{"formula": "α-Al2O3", "sg": "R-3c, #167", "case": "Cu in an interstitial position (Cu_{i}), net spin 1 μB at charge +2 and 0 μB at charge +1", "xc": "DFT-HSE06", "remark": "such barriers missed their lab check, and real ones can be far lower", "E_b,n (classical, CC diagram, q = +2 before capture) [eV]": 2.44, "electron capture barrier from Marcus theory (initial charge state +2) [eV]": 2.43, "hole capture barrier from Marcus theory (initial charge state +1) [eV]": 0.30}
{"formula": "3C-SiC", "case": "substitutional Au impurity at the Si site (AuSi), net spin 3 μB at charge 0 and 2 μB at charge -1", "xc": "DFT-r2SCAN", "remark": "the spin is unsure; from an extrapolated curve; such barriers missed their lab check, and real ones can be far lower", "E_b,n (classical, CC diagram, q = 0 before capture) [eV]": 0.03, "hole capture barrier E_b (classical, CCD, initial charge state q = -1) [eV]": 1.40}
{"formula": "c-In2O3", "case": "substitutional F impurity at the O site paired with an In vacancy (FO–VIn), on the In site with 6 O neighbours at a mean 2.19 Å, net spin 1 μB at charge +1 and 0 μB at charge 0", "xc": "DD-r²SCAN", "remark": "one charge is never the lowest (negative U); the host also self-traps holes; from an extrapolated curve; such barriers missed their lab check, and real ones can be far lower", "hole capture barrier E_b (classical, CCD, initial charge state q = 0) [eV]": 0.14}
{"formula": "monoclinic HfO2", "case": "substitutional Sn impurity at the Hf site paired with H in an interstitial position (Sn_{Hf}–H_{i}), net spin 0 μB at charge +1 and 1 μB at charge 0", "xc": "DFT-HSE06", "remark": "one charge is never the lowest (negative U); the host also self-traps holes; such barriers missed their lab check, and real ones can be far lower", "hole capture barrier E_b (classical, CCD, initial charge state q = 0) [eV]": 2.10, "hole capture barrier from Marcus theory (initial charge state 0) [eV]": 2.07}
{"formula": "AlN", "case": "substitutional Hf impurity at the Al site paired with a N vacancy (HfAl–VN), net spin 1 μB at charge -1 and 0 μB at charge -2", "xc": "DFT-HSE06", "remark": "such barriers missed their lab check, and real ones can be far lower", "E_b,n (classical, CC diagram, q = -1 before capture) [eV]": 0.01, "electron capture barrier from Marcus theory (initial charge state -1) [eV]": 0.01}
{"formula": "Si", "case": "substitutional Se impurity paired with a substitutional Sn impurity (SeSi–SnSi), net spin 1 μB at charge +1 and 0 μB at charge 0", "xc": "HISS", "remark": "from an extrapolated curve; such barriers missed their lab check, and real ones can be far lower", "E_b,n (classical, CC diagram, q = +1 before capture) [eV]": 0.78}
{"formula": "beta-Ga2O3", "sg": "C2/m, #12", "case": "substitutional K impurity at the Ga site (KGa), on the Ga site with 6 O neighbours at a mean 2.00 Å, net spin 1 μB at charge +1 and 0 μB at charge 0", "xc": "DD-r²SCAN", "remark": "the same atoms are lower as another defect; such barriers missed their lab check, and real ones can be far lower", "E_b,n (classical, CC diagram, q = +1 before capture) [eV]": 0.98, "electron capture barrier from Marcus theory (initial charge state +1) [eV]": 1.07}
{"formula": "cubic Y2O3", "sg": "Ia-3, #206", "case": "substitutional vanadium impurity at the Y site, on the Y site with 6 O neighbours at a mean 2.28 Å, net spin 1 μB at charge +3 and 0 μB at charge +2", "xc": "DFT-r2SCAN", "remark": "one charge would lose its carrier to a band; the host also self-traps holes; from an extrapolated curve; such barriers missed their lab check, and real ones can be far lower", "hole capture barrier E_b (classical, CCD, initial charge state q = +2) [eV]": 0.49, "hole capture barrier from Marcus theory (initial charge state +2) [eV]": 0.50}
{"formula": "ZnTe", "case": "substitutional Sc impurity at the Zn site (ScZn), net spin 0 μB at charge +1 and 1 μB at charge 0", "xc": "DFT-r2SCAN", "remark": "such barriers missed their lab check, and real ones can be far lower", "E_b,n (classical, CC diagram, q = +1 before capture) [eV]": 0.04, "electron capture barrier from Marcus theory (initial charge state +1) [eV]": 0.04}
{"formula": "m-ZrO2", "case": "substitutional Pd impurity at the Zr site (PdZr), net spin 1 μB at charge -1 and 0 μB at charge -2, in a metastable form at charge -1", "xc": "DFT-HSE06", "remark": "the carrier changes its orbital on the way; the host also self-traps holes; from an extrapolated curve; such barriers missed their lab check, and real ones can be far lower", "hole capture barrier E_b (classical, CCD, initial charge state q = -2) [eV]": 0.21}
{"formula": "α-quartz SiO2", "case": "substitutional F impurity at the O site paired with a substitutional Sn impurity at the Si site (FO–SnSi), net spin 1 μB at charge 0 and 0 μB at charge -1, in a metastable form at charge 0", "xc": "DFT-r2SCAN", "remark": "it has rearranged away from the named sites; one vibration describes it poorly; such barriers missed their lab check, and real ones can be far lower", "E_b,n (classical, CC diagram, q = 0 before capture) [eV]": 0.88, "electron capture barrier from Marcus theory (initial charge state 0) [eV]": 0.57, "hole capture barrier E_b (classical, CCD, initial charge state q = -1) [eV]": 1.85, "hole capture barrier from Marcus theory (initial charge state -1) [eV]": 0.71}
{"formula": "ordered Hf0.5Zr0.5O2", "sg": "Pc, #7", "case": "N in an interstitial position (N_{i}), net spin 1 μB at charge 0 and 0 μB at charge -1", "xc": "DD-r²SCAN", "remark": "one vibration describes it poorly; the host also self-traps holes; such barriers missed their lab check, and real ones can be far lower", "hole capture barrier E_b (classical, CCD, initial charge state q = -1) [eV]": 0.49, "hole capture barrier from Marcus theory (initial charge state -1) [eV]": 0.24}
{"formula": "rutile TiO2", "case": "H in an interstitial position (H_{i}), net spin 0 μB at charge +1 and 1 μB at charge 0", "xc": "DD-r²SCAN", "remark": "depends on the cell's size; from an extrapolated curve; such barriers missed their lab check, and real ones can be far lower", "E_b,n (classical, CC diagram, q = +1 before capture) [eV]": 0.09, "electron capture barrier from Marcus theory (initial charge state +1) [eV]": 0.10}
{"formula": "GaN", "case": "substitutional Fe impurity at the Ga site paired with a substitutional Zn impurity at the Ga site (FeGa–ZnGa), net spin 4 μB at charge 0 and 5 μB at charge -1, in a metastable form at charge 0", "xc": "DFT-r2SCAN", "remark": "such barriers missed their lab check, and real ones can be far lower", "E_b,n (classical, CC diagram, q = 0 before capture) [eV]": 0.72, "electron capture barrier from Marcus theory (initial charge state 0) [eV]": 1.30, "hole capture barrier from Marcus theory (initial charge state -1) [eV]": 0.03}
{"formula": "ZnO", "case": "substitutional P impurity at the O site (PO), net spin 0 μB at charge +3 and 1 μB at charge +2, in a metastable form at charge +3", "xc": "DD-r²SCAN", "remark": "the same atoms are lower as another defect; a lower electronic state was found; it has rearranged away from the named sites; one charge is never the lowest (negative U); one vibration describes it poorly; from an extrapolated curve; such barriers missed their lab check, and real ones can be far lower", "E_b,n (classical, CC diagram, q = +3 before capture) [eV]": 0.42, "electron capture barrier from Marcus theory (initial charge state +3) [eV]": 0.15, "hole capture barrier from Marcus theory (initial charge state +2) [eV]": 0.00}
{"formula": "MgO", "case": "substitutional Cu impurity at the Mg site (CuMg), net spin 2 μB at charge +1 and 1 μB at charge 0", "xc": "DD-r²SCAN", "remark": "such barriers missed their lab check, and real ones can be far lower", "hole capture barrier E_b (classical, CCD, initial charge state q = 0) [eV]": 0.20, "hole capture barrier from Marcus theory (initial charge state 0) [eV]": 0.14}
{"formula": "rutile GeO2", "sg": "P42/mnm", "case": "Sc on Ge's site, net spin 1 μB at charge 0 and 0 μB at charge -1", "xc": "DFT-HSE06", "remark": "such barriers missed their lab check, and real ones can be far lower", "E_b,n (classical, CC diagram, q = 0 before capture) [eV]": 0.86}
{"formula": "β-Si3N4", "sg": "P63/m", "case": "B on Si's site next to a vacancy of N, on the N site with 3 Si neighbours at a mean 1.73 Å, net spin 0 μB at charge +2 and 1 μB at charge +1", "xc": "HISS", "remark": "one charge is never the lowest (negative U); from an extrapolated curve; such barriers missed their lab check, and real ones can be far lower", "E_b,n (classical, CC diagram, q = +2 before capture) [eV]": 0.71}
{"formula": "alpha-BeO", "case": "H in an interstitial position (H_{i}), net spin 1 μB at charge 0 and 0 μB at charge -1", "xc": "HISS", "remark": "one charge is never the lowest (negative U); such barriers missed their lab check, and real ones can be far lower", "E_b,n (classical, CC diagram, q = 0 before capture) [eV]": 0.95, "electron capture barrier from Marcus theory (initial charge state 0) [eV]": 0.69, "hole capture barrier E_b (classical, CCD, initial charge state q = -1) [eV]": 1.12, "hole capture barrier from Marcus theory (initial charge state -1) [eV]": 0.69}
{"formula": "α-SnO", "case": "O vacancy (VO), net spin 0 μB at charge +2 and 1 μB at charge +1", "xc": "DD-r²SCAN", "remark": "one charge is never the lowest (negative U); such barriers missed their lab check, and real ones can be far lower", "hole capture barrier E_b (classical, CCD, initial charge state q = +1) [eV]": 0.02}
{"formula": "CaF2", "sg": "Fm-3m", "case": "vacancy of Ca, net spin 0 μB at charge 0 and 1 μB at charge -1", "xc": "HISS", "remark": "a lower electronic state was found; one vibration describes it poorly; such barriers missed their lab check, and real ones can be far lower", "hole capture barrier E_b (classical, CCD, initial charge state q = -1) [eV]": 0.30, "hole capture barrier from Marcus theory (initial charge state -1) [eV]": 0.32}
{"formula": "rutile SnO2", "sg": "P42/mnm, #136", "case": "substitutional Mo impurity at the Sn site (MoSn), net spin 0 μB at charge +2 and 1 μB at charge +1", "xc": "HISS", "remark": "such barriers missed their lab check, and real ones can be far lower", "E_b,n (classical, CC diagram, q = +2 before capture) [eV]": 0.57, "electron capture barrier from Marcus theory (initial charge state +2) [eV]": 0.61, "hole capture barrier E_b (classical, CCD, initial charge state q = +1) [eV]": 0.08, "hole capture barrier from Marcus theory (initial charge state +1) [eV]": 0.06}
{"formula": "hexagonal La2O3", "sg": "P-3m1", "case": "vanadium (V, which isn't a vacancy) on La's site, net spin 1 μB at charge +3 and 0 μB at charge +2", "xc": "DFT-HSE06", "remark": "the host also self-traps holes; such barriers missed their lab check, and real ones can be far lower", "hole capture barrier E_b (classical, CCD, initial charge state q = +2) [eV]": 0.08}
{"formula": "GaAs", "case": "substitutional Si impurity at the As site paired with a Ga vacancy (SiAs–VGa), net spin 1 μB at charge -1 and 0 μB at charge -2", "xc": "DFT-HSE06", "remark": "one charge is never the lowest (negative U); such barriers missed their lab check, and real ones can be far lower", "E_b,n (classical, CC diagram, q = -1 before capture) [eV]": 0.86, "electron capture barrier from Marcus theory (initial charge state -1) [eV]": 1.46, "hole capture barrier from Marcus theory (initial charge state -2) [eV]": 0.22}